DFT results

| crystal | symmetry | case | method | remark | result |
|---|---|---|---|---|---|
| trigonal Fe6Co5Ni (10-10) surface | P-3m1 | 3.4 Å film | HSE06 | - | calculated band gap 0.00 eV |
| monoclinic Mg2HfO4 (100) surface | C2/m | 15.8 Å film | HISS+SOC | - | calculated band gap 6.43 eV |
| rhombohedral Au2SnSb (11-20) surface | R-3m | 6.1 Å film | LDA | - | calculated band gap 0.00 eV |
| rhombohedral Mg4PtSi2 (11-20) surface | R-3m | 11.0 Å film | r2SCAN | - | calculated band gap 0.00 eV |
| SrPt2As2 | P21/c | - | PBEsol | - | mean atomic volume 19.6 Å³ per atom |
| monoclinic Hf3ZrTa2W2Si4 | Pm | - | MACE-MPA-0 (machine-learned potential) | - | modulus of rigidity (Hill average) 107.5 GPa; Young's modulus (Voigt–Reuss–Hill average) 273.7 GPa; max. Γ phonon freq. (computed cell) 379.4 cm^-1; alloy formation enthalpy from the Pmn21 parent compounds Hf2TaWSi2 and Zr2TaWSi2 0.068 meV per atom; Poisson's ratio from the Hill-averaged bulk and shear moduli 0.274; longitudinal sound speed in the polycrystalline material 5.382 km/s |
| orthorhombic In8N3As5 | Pmm2 | substitutional silicon on the arsenic site (site 1 of 3), 1 in 10 | HSE06 | doubtful: it includes the strain energy of another functional's geometry | substitutional energy 1.79 eV |
| orthorhombic Li2FeBr4 | Cmmm | neutral missing bromine atom (4-fold site), 28-atom cell, from the pure elements | SevenNet-l3i5 (machine-learned potential) | - | E_f 1.82 eV |
| trigonal Y2Pt4InGa (10-10) surface | P-3m1 | 11.5 Å film | PBEsol | - | density of electronic states g(E) within roughly 0.2 eV on either side of the Fermi level 0.497 states/eV per atom |
| orthorhombic TaNb5As3P3 | Imm2 | neutral missing tantalum atom, 48-atom cell, from the pure elements | PET-MAD-S 1.6 (machine-learned potential) | - | E_f 2.32 eV |
| tetragonal V3Mn2Fe | P4/mmm | - | PBEsol+DMFT | - | max. long-lived d moment (PM state) 0.904 μ_B; max. instantaneous d moment 2.019 μ_B |
| rhombohedral Mn3Cr2Fe3Co3Si5 | R3m | - | PBEsol | doubtful | density of electronic states g(E) within roughly 0.4 eV on either side of the Fermi level 0.649 states/eV per atom; spin polarization ratio near the Fermi energy 62.47 %; maximum atom-resolved spin moment 2.362 μ_B; alloy formation enthalpy from the R3m parent compounds Mn3Cr5Fe3Si5 and Mn3Fe3Co5Si5 -14.28 meV per atom |
| TiIr2In | P4/mmm | neutral Ti-on-Ir antisite, 32-atom cell | HSE06 | - | density of electronic states g(E) within roughly 0.4 eV on either side of the Fermi level 0.333 states/eV per atom |
| monoclinic SrYAgSe3 | P2_1/m | neutral missing yttrium atom, 24-atom cell, from the pure elements | SevenNet-0 (machine-learned potential) | - | E_f 6.32 eV |
| Cs2Pb2STe2 | C2/m | (010) surface, 13.1 Å film | PBEsol | - | calculated smallest valence-to-conduction band gap at the same k-point 0.957 eV |
| cubic V7Pt | Im-3m | substitutional iron on the platinum site, 1 in 4 | r2SCAN | - | unit cell dimension a 5.952 Å; doped-site bond distance d_avg, averaged over the 8 nearest neighbours 2.490 Å; volume change per atom -1.214 % |